Computed values

According to DFT-r2SCAN, ruthenium monosilicide (RuSi) (Pm3̄m) (stretched along [111] with all other stress components relaxed to a constant 4 GPa hydrostatic pressure, stress and strain in excess of their hydrostatic values) (remark: past the first instability in r2SCAN) has a bond distance r_Ru–Si (bond with the largest elongation, ε_tensile = 10%) of 2.762 Å, a bond distance r_Ru–Si (bond with the largest elongation, ε_tensile = 12.5%) of 2.825 Å, a bond distance r_Ru–Si (bond with the largest elongation, ε_tensile = 15%) of 2.888 Å, a bond distance r_Ru–Si (bond with the largest elongation, ε_tensile = 17.5%) of 2.951 Å, a bond distance r_Ru–Si (bond with the largest elongation, ε_tensile = 20%) of 3.013 Å and a bond distance r_Ru–Si (bond with the largest elongation, ε_tensile = 22.5%) of 3.076 Å.